Simulation summary

monoclinic SnCaK₂O₄ [P2/m], oxygen-site chlorine (next to 1 Ca and 2 Sn), 1 in 16 by DFT (r2SCAN) → substitution energy 2.88 eV
cubic BaSnO3 [Pm-3m], Ce substituting for Ba, 1 in 8 by PET-OMat-S (machine-learned potential) → substitution energy -0.59 eV
YSi2 [P6/mmm], Ag substituting for Y, 1 in 8 by DFT (LDA) (remark: doubtful: it includes the strain energy of another functional's geometry) → substitution energy 3.85 eV
monoclinic InPt₈Ca₃ [Cm], calcium-site scandium (next to 4 Ca and 12 Pt), 1 in 9 by r2SCAN+SOC (remark: doubtful: it includes the strain energy of another functional's geometry) → substitution energy 0.15 eV
Ga3AlNP3 [Pmm2], Ge substituting for Al, 1 in 4 by DFT (LDA) (remark: doubtful: it includes the strain energy of another functional's geometry) → substitution energy 1.71 eV
tetragonal Au₂Ti [I4/mmm], gold-site lead, 1 in 18 by DFT (r2SCAN) → substitution energy 2.10 eV
orthorhombic Sn₂PbBaO₆ [Pmm2], barium-site potassium, 1 in 4 by hybrid DFT (HSE06) (remark: doubtful: it includes the strain energy of another functional's geometry) → substitution energy 5.43 eV
rhombohedral CuNi₂PdSc₄ [R-3m], palladium-site cadmium, 1 in 4 by r2SCAN+SOC (remark: doubtful: it includes the strain energy of another functional's geometry) → substitution energy 1.63 eV
Mo2C [P-31m], Au substituting for Mo, 1 in 18 by DFT (LDA) (remark: doubtful: it includes the strain energy of another functional's geometry) → substitution energy 2.61 eV
triclinic UBa₂Na₂O₂S₄ [P-1], oxygen-site phosphorus, 1 in 6 by DFT (PBEsol) → substitution energy 5.98 eV
orthorhombic BiAuCa [Cmc2₁], gold-site magnesium, 1 in 8 by optPBE-vdW (remark: doubtful: it includes the strain energy of another functional's geometry) → substitution energy 0.56 eV
MAX-phase niobium gallium carbide, gallium-site magnesium, 1 in 8 by DFT (PBEsol) → substitution energy 1.10 eV
monoclinic AlGa₄InSb₆ [P2], antimony-site tellurium (next to 1 Al, 2 Ga and 1 In), 1 in 24 by DFT (PBEsol) (remark: doubtful) → substitution energy -0.07 eV
monoclinic ordered LaTa₀.₅Nb₀.₅O₄ [C2], oxygen-site arsenic (site 1 of 4), 1 in 16 by SCAN (remark: doubtful: it includes the strain energy of another functional's geometry) → substitution energy 7.56 eV
tetragonal Al₂Co₄NbTi [P-4m2], titanium-site zirconium, 1 in 4 by OFR2 (remark: doubtful: it includes the strain energy of another functional's geometry) → substitution energy 0.50 eV
orthorhombic ordered GaP₀.₇₅Sb₀.₂₅ [Amm2], antimony-site arsenic, 1 in 4 by DFT (PBEsol) → substitution energy -0.87 eV
α-tungsten monocarbide, tungsten-site rhenium, 1 in 18 by OFR2 (remark: doubtful: it includes the strain energy of another functional's geometry) → substitution energy 0.21 eV
bcc vanadium metal, zirconium at a substitutional site, 1 in 32 by SevenNet-0 (machine-learned potential) → substitution energy 1.44 eV
β-V₂BaP₄O₁₄, vanadium-site tin, 1 in 4 by hybrid DFT (HSE06) → substitution energy 4.51 eV
monoclinic SbP₅ [Cm], phosphorus-site germanium (site 2 of 5), 1 in 30 by SCAN+rVV10 (remark: doubtful: it includes the strain energy of another functional's geometry) → substitution energy -0.02 eV
Zr6RuBi2 [P31m], Ti substituting for Zr (13-fold site), 1 in 18 by DFT (LDA) (remark: doubtful: it includes the strain energy of another functional's geometry) → substitution energy 0.60 eV
orthorhombic BeSiN2 [Pna21], Mo substituting for Si, 1 in 8 by r2SCAN+D3(BJ)-ATM (remark: doubtful: it includes the strain energy of another functional's geometry) → substitution energy 4.98 eV
rock-salt InP [Fm-3m], Au substituting for In, 1 in 27 by r2SCAN+SOC → substitution energy 0.76 eV
Na3TeH [P63/mmc], S substituting for Te, 1 in 6 by hybrid DFT (HSE06) (remark: doubtful: it includes the strain energy of another functional's geometry) → substitution energy 0.29 eV